First-principles data

r2SCAN on HSE06 geometries predicts that a Re_Ti center in tetragonal SrTiO3 (I4/mcm) (charge +2, spin 1/2, about C1 symmetry, nucleus: Re with 6 O at 1.84 to 1.96 Å, part of the defect and with the most spin) (remark: transition-metal guests' couplings missed their lab check; some of the distortion may be the host's own; the orbital term is left out, and may be large) has an axial ¹⁸⁷Re hyperfine coupling b (A∥ = a + 2b) of -192 MHz.